Simulation summary

[r2SCAN+rVV10] clean (100) surface of TiN, etch step *Ti + *NH2 + HF(g) → *Ti-F + NH3(g) (HF turning NH2 into NH3; once the site has reacted with 2 HF), lateral cell area of 1.16 nm²: length of the new Ti-F bond in the product = 2.39 Å